First-principles data

formation of Rh(CH2CHCH2)2* and CH2CHCH2* from Rh(CH2CHCH2)3* on rhodium (211) precovered with NH at an areal density of 7.9 × 10¹⁴ cm⁻², 1.78 nm² cell by r2SCAN+rVV10//rev-vdW-DF2 (remark: the same calculation in rev-vdW-DF2 missed its lab check on clean surfaces' barriers; an adsorbed state may be short-lived; the slab's lower magnetic state isn't used) => transition-state energy relative to the adsorbed reactant 0.13 eV